Computed values

Crystal  Symmetry  Case  Theory  Remark  Result
hexagonal Co2Al5  No. 194  Mn_Al (next to 6 Al and 6 Co), on 1 of 20 sublattice sites  PBEsol+SOC  -  near-Fermi-level density of states (DOS, window half-width ≈ 0.4 eV) 0.355 states/eV per atom; net magnetic moment of the simulation cell (spin only) 3.24 μB; largest local spin magnetic moment μ_spin 2.530 μB; maximum magnitude of the site-projected orbital moment 0.019 μB
Nb2Te3  P21/m  (110) surface, 9.5 Å film  r²SCAN  -  average distance from each atom to its closest neighbor 2.691 Å; height difference between the highest and lowest nuclei in the film 8.581 Å; separation of the closest pair of atoms 2.617 Å
Sc3NiZn2  Cmmm  (010) surface, 13.7 Å film  N12  doubtful  near-Fermi-level density of states (DOS, window half-width ≈ 0.2 eV) 0.862 states/eV per atom
tetragonal NpOS  No. 129  P_S, on 1 of 8 sublattice sites  HSE  doubtful: the cells may be in different spin or electronic states, so their differences needn't come from the stated change  near-Fermi-level density of states (DOS, window half-width ≈ 0.4 eV) 0.248 states/eV per atom
monoclinic AuBiO2  No. 12  Va_Au^{×} (site 2 of 2), 32-atom supercell, elemental reference states  vdW-DF-cx  doubtful: it includes the strain energy of another functional's geometry  energy of formation 0.87 eV
orthorhombic LaCeIr2Ga6  No. 38  -  GGA-PBEsol  -  near-Fermi-level density of states (DOS, window half-width ≈ 0.4 eV) 1.228 states/eV per atom; mixing enthalpy with respect to I4mm CeIrGa3 and I4mm LaIrGa3 5.417 meV per atom
orthorhombic Sc2HfO5  No. 63  -  HSE  -  calculated bandgap 6.56 eV
K2IrF6  P-3m1  -  LDA  -  largest local spin magnetic moment μ_spin 0.645 μB
monoclinic Y6AsSb5 (010)  No. 12  slab thickness = 12.8 Å  HSE  -  near-Fermi-level density of states (DOS, window half-width ≈ 0.2 eV) 0.163 states/eV per atom
Ba2IrGaN  P4/mmm  Sr substituting for Ba, 1 in 12  HSE12s  -  near-Fermi-level density of states (DOS, window half-width ≈ 0.4 eV) 0.522 states/eV per atom
monoclinic LaAg5Zn7 (100)  No. 5  slab thickness = 13.7 Å  SG4  doubtful: it includes the strain energy of another functional's geometry  surface energy 1.23 J/m2
monoclinic Zr3CoSi3  No. 12  Va_Zr^{×} (8-fold site), 42-atom supercell, elemental reference states  HSE  doubtful: it includes the strain energy of another functional's geometry  energy of formation 4.27 eV
cubic NbCo2Ga (110)  No. 225  slab thickness = 4.2 Å  HSE  -  calculated bandgap 0.00 eV
KAlS2  C2/c  (001) surface, 7.6 Å film  SevenNet-l3i5 (machine-learned potential)  -  surface energy 0.47 J/m2
orthorhombic phosphorus pentabromide  No. 57  Va_P^{×}, 48-atom simulation cell, Br-rich chemical potentials  r²SCAN  doubtful: it includes the strain energy of another functional's geometry  energy of formation -0.22 eV
tetragonal CaZn3Ga (100)  No. 107  slab thickness = 4.2 Å  HISS  -  near-Fermi-level density of states (DOS, window half-width ≈ 0.2 eV) 0.461 states/eV per atom